DFT results

Crystal & Symmetry & System & Method & Remark & Excess energy over the bulk crystal (0 K) [eV/atom] & Excess energy per nominal surface area (0 K) [J/m²] \\
\hline
titanium & P6$_3$/mmc, #194 & free-standing (0001) nanofilm (thickness 1.86 nm), thickness of 8 atomic planes & RPBE on rescaled r2SCAN geometries & not checked against measurements & 0.213 & 1.79 \\
rhenium & P6$_3$/mmc, #194 & isolated [2-1-10] nanowire with a diameter of 0.45 nm, made, 3 atoms per period & PBEsol on rescaled r2SCAN geometries & not checked against measurements & 3.254 & 4.03 \\
hafnium nitride & Fm-3m, #225 & free-standing (100) nanofilm (thickness 1.13 nm), thickness of 5 atomic planes & PBEsol on rescaled r2SCAN geometries & not checked against measurements & 0.216 & 1.72 \\